DFT results

Sc2ZrS5 (C2/m, no. 12) by first-order quasi-harmonic phonons in HSE06 (with r2SCAN's k-mesh correction) => vibrationally corrected HSE06 volume V at room temperature 22.87 Å3/atom, HSE06 share of the thermal expansion from γ > 0 modes offset by γ < 0 modes at room temperature 1 %